First-principles data

SiI3N(C(CH3)(NCH3))(CH3)* on NiSi(010), Ni/Si termination, axis setting b < a < c; rev-vdW-DF2 (remark: a lower, chelated state may have been missed); minimum adsorbate–surface N–Si distance 1.76 Å; minimum adsorbate–surface C–Si distance 2.03 Å; minimum adsorbate–surface I–Ni distance 2.63 Å; maximum C-N bond length within the adsorbate 1.54 Å; adsorbate C–C bond length 1.53 Å; N–Si bond length in the adsorbate 1.72 Å